Within B2GP-PLYP-D3(BJ)//ωB97X-D3(BJ), gaseous Zr(NCO)(NMe2)3 (name: tris(dimethylamido)(isocyanato)zirconium) (remark: not checked against measurements) is found to have a vertical ionization energy of 8.17 eV, an adiabatic ionization energy of 7.30 eV, an adiabatic electron affinity of -0.11 eV and an anion vertical detachment energy of 0.67 eV.